According to DD-RSH-CAM, Y_{Al} in Ga₃AlP₄ [P-43m, #215] (an ordered alloy) has an Y–P nearest-neighbour bond length for charge 0 of 2.63 Å and an off-centre displacement of the Y atom at charge 0 of 0.04 Å.